Calculated properties

When an Al-on-Ge substitution (AlGe) (6-fold site) in EuCoGe₃ [I4mm, tetragonal] (sublattice concentration 1/15) is calculated with GGA-PBEsol, the lattice constant a is 4.226 Å, the lattice constant c is 9.847 Å, the mean distance from the doped site to its 2 nearest neighbours is 2.357 Å and the change in volume per atom is -0.007 %.
We ran PBEsol+DMFT on D022 VPt₃ [I4/mmm, tetragonal] and found that its largest lasting moment of a d shell in the paramagnet is 0.643 μB and its largest instantaneous moment of a d shell is 1.969 μB.
We ran r2SCAN+rVV10 on Ca₅MnP₄(010) surface [Cm, monoclinic] (8.1 Å slab) (remark: not the ground state) and found that its ionization energy is 3.3 eV.
When a neutral Al vacancy defect (VAl) in MgPt₆Al [P4/mmm, tetragonal] (32-atom supercell, elemental reference states) is calculated with GGA-PBEsol, the defect formation energy is 3.8 eV.
We ran r2SCAN+rVV10 on a Cu-on-Mg substitution (CuMg) in MgIn₂GeN₄ [I4̄2m, tetragonal] (sublattice concentration 1/5) and found that its substitution energy is 3.6 eV.
When a neutral Pd-on-Au antisite defect (PdAu) (site 2 of 2) in PdAu₄Ag₅ [P4/mmm, tetragonal] (40-atom supercell, elemental reference states) is calculated with SevenNet-0 (machine-learned potential), the defect formation energy is -0.1 eV.
When AuAg₄Sn(110) surface [Amm2, orthorhombic] (7.7 Å slab) is calculated with GGA-PBEsol (remark: doubtful: the cells may differ in a second way, such as a distortion that only some of them made, so their differences needn't come from the stated change), the surface energy is 0.8 J/m2.
When LaMo₁₁Ir₄ [P1, triclinic] (intermediate defect pair) is calculated with HSE12s (remark: doubtful: the cells may differ in a second way, such as a distortion that only some of them made, so their differences needn't come from the stated change), the density of states within about 0.4 eV of the Fermi level is 0.777 states/eV per atom.
We ran rVV10 on ZrIBr2 [Ama2] and found that its density of states within about 0.4 eV of the Fermi level is 0.638 states/eV per atom.
When RhAu₈ [I4/mmm, tetragonal] is calculated with GGA-PBEsol, the elastic constant C33 is 201.5 GPa, the elastic constant C44 is 30.86 GPa, the Poisson's ratio (Hill average) is 0.443, the longitudinal speed of sound in a polycrystal is 3.381 km/s, the transverse speed of sound in a polycrystal is 1.082 km/s and the elastic Debye temperature is 143.8 K.
When CaCuAl(100) surface [Pnma, orthorhombic] (10.5 Å slab) is calculated with GGA-PBEsol, the density of states within about 0.2 eV of the Fermi level is 0.513 states/eV per atom.
We ran GGA-PBEsol on a (100) film of HfTi2Al2 (about 7 Å thick (on the ordered crystal's own axes), with In for the outermost Al) and found that its work function is 4.1 eV.
We ran r2SCAN+D3(BJ) on a 2D slab of In₃Ga₃SSe₅ [Cm, monoclinic] (1-layer) (remark: doubtful) and found that its electron affinity is 4.1 eV.
When C40 titanium disilicide(0001) surface [P6₂22, hexagonal] (10.9 Å slab) is calculated with HSE03, the calculated band gap is 0.0 eV. In experiments on bulk TiSi2 (face-centred orthorhombic, Fddd), the band gap is 0 eV (a metal, no gap).
We ran DD-r2SCANH on a Ca-on-Na substitution (CaNa) in Na₂LiRhH₆ [P3̄m1, trigonal] (sublattice concentration 1/6) (remark: doubtful: the k-mesh, or the interpolation on it, may be too coarse) and found that its calculated widest gap near the Fermi level is 4.323 eV.
When a (100) slab of ZrAu₂Al₂ (t ≈ 8 Å, outermost Al atoms replaced with Ga) is calculated with GGA-PBEsol (remark: doubtful: the cells may differ in a second way, such as a distortion that only some of them made, so their differences needn't come from the stated change), the distance from a replaced site to the nearest atom of the rest of the film is 2.599 Å.
We ran PET-OMat-S (machine-learned potential) on a Se-on-Te substitution (SeTe) in La₂NTe [Cccm, orthorhombic] (sublattice concentration 1/8) and found that its substitution energy is -0.3 eV.
When a neutral U vacancy defect (VU) in UBiTe [P4/nmm, tetragonal] (supercell of 24 atoms) is calculated with HSE, the net spin moment of the cell is 17.58 μB and the largest spin moment on one atom is 2.658 μB.
When Cu₃Al(112̄0) surface [P3m1, trigonal] (5.3 Å slab) is calculated with HISS, the density of states within about 0.2 eV of the Fermi level is 0.315 states/eV per atom.
We ran HSEsol on CdGePAs(010) surface [Cc, monoclinic] (8.2 Å slab) and found that its electron affinity is 4.3 eV.
When a neutral Mo-on-Al antisite defect (MoAl) in AlMoCN [P3m1, trigonal] (supercell of 36 atoms) is calculated with v2-sregTM, the density of states within about 0.4 eV of the Fermi level is 0.426 states/eV per atom.
We ran GGA-PBEsol on ZrTiSb₂ [P2₁, monoclinic] and found that its energy of formation is -0.7 eV/atom.
When a Ga-on-As substitution (GaAs) (8-fold site) in niobium diarsenide [C2/m, monoclinic] (sublattice concentration 1/24) is calculated with HSE, the calculated gap between filled and empty levels is 0.000 eV.
When CaMgGe(100) surface [Pnma, orthorhombic] (7.4 Å slab) is calculated with DFT-LDA, the calculated band gap is 0.0 eV.